Simulation summary

| formula | symmetry | case | method | remark | result |
|---|---|---|---|---|---|
| Tl₂Ti₂O₅ | C2/m | - | r2SCAN meta-GGA | - | net magnetization 0.0 μB/atom |
| MgAl2SiC3 | Pmn21 | - | r2SCAN meta-GGA | - | formation energy from the elements -0.2 eV/atom |
| Y₂Bi₂Ni₂ThO₄ | I4/mmm | (105)-oriented surface | PET-MAD | - | ΔE_ads of undissociated CO₂ (relaxed and computed with an ML potential) -0.80 eV |
| Ir₂TlAs₂ | I4/mmm | - | GGA-PBEsol | - | density 11.83 g/cm³; formation energy with respect to competing phases 140 meV per atom; density of states at the Fermi level 0.20 per eV per atom |
| CuAl₂SnSiAs₅ | Cm | - | r2SCAN meta-GGA | - | density 4.63 g/cm³; formation energy with respect to competing phases 33 meV per atom; E_coh 3.61 eV/atom; density of states at the Fermi level 0.06 per eV per atom |
| FeAl₈(AsO₄)₉ | C2 | neutral O monovacancy (V_O) | r²SCAN+U | - | ΔM_tot per vacancy 0.00 Bohr magnetons |
| Cs3Na2SnP3 | Cmce | - | r²SCAN+rVV10 | - | rigidity modulus 13 GPa; elastic modulus 33 GPa |
| Ti₂TaO₅N | I4₁md | (100)-oriented surface | r2SCAN meta-GGA | - | VBM depth below vacuum 6.7 eV |
| Ta₄FeSi | P4/mcc | (112)-oriented surface | r2SCAN meta-GGA | - | work function φ 4.2 eV |
| Sc₂GeTe₄ | C2/m | - | r²SCAN+rVV10 | - | bulk modulus K 43 GPa |
| CsSc₃Os₂Sn | I4/mmm | - | r2SCAN meta-GGA | - | atomic volume 25 A^3/atom |
| HfTi₂Sn₂C₂ | R-3m | - | r2SCAN meta-GGA | - | atomic volume 16 A^3/atom |
| TiMo3C4 | P-3m1 | - | r2SCAN meta-GGA | - | atomic volume 10 A^3/atom |
| Er6IrI10 | P-1 | - | r²SCAN+rVV10 | - | density 6.68 g/cm³; formation energy with respect to competing phases -1 meV per atom |
| Mg₄ThN₄ | I4/m | - | r2SCAN meta-GGA | - | rigidity modulus 57 GPa; elastic modulus 151 GPa |
| BiIrS | P2₁3 | H interstitial (Hᵢ) | a hydrogen-like model (on r²SCAN's band mass) | a hydrogen-like estimate | defect donor level below the conduction band edge 0.01 eV; depth of the deepest CTL from the closest band edge 0.01 eV |
| CsTa₃W₄SnSb₂ | C2/m | - | r²SCAN+rVV10 | - | density 11.83 g/cm³; formation energy with respect to competing phases 87 meV per atom; E_coh 6.36 eV/atom; density of states at the Fermi level 0.28 per eV per atom |
| Mg₃ZnTeSe₃ | P3m1 | - | HSE06 hybrid DFT | - | calculated Eg^dir 2.51 eV; calculated fundamental gap including spin–orbit effects 2.21 eV |
| TiMo₄C₅ | Amm2 | - | a learned potential, on a structure that the potential relaxed and DFT didn't | - | V_MLIP (MLIP-relaxed geometry, not DFT-relaxed) 10.28 A^3/atom; formation energy from a machine-learning potential on its own relaxed structure without DFT relaxation -0.127 eV/atom; ΔE_MLIP vs. competing phases (MLIP-relaxed, not DFT-relaxed) 220 meV per atom |
| AgScHfSe₂S₂ | P4₁22 | - | HSE06 hybrid DFT | - | calculated Eg^dir 1.49 eV; calculated fundamental gap including spin–orbit effects 1.40 eV; density 5.58 g/cm³; formation energy with respect to competing phases 4 meV per atom |
| NaBa6Nb(BO3)6 | R-3 | (3-2-12) surface | band alignment in G0W0 (on r²SCAN's bands) | about 1.8 eV less on a face of like energy | G0W0 ionization potential of the most stable surface 7.42 eV; electron affinity χ of the lowest-energy surface from G_0W_0 1.98 eV |
| CsSi₂₇Sb₃ | P-31m | - | r2SCAN meta-GGA | - | formation energy from the elements 0.0 eV/atom |
| LaCu₃As₂ | P-3m1 | (01-12)-oriented surface | r2SCAN meta-GGA | - | surface energy γ 0.7 J/m² |
| Cu₃PSe₃S | Cm | - | HSE06 hybrid DFT | - | formation energy from the elements -0.3 eV/atom |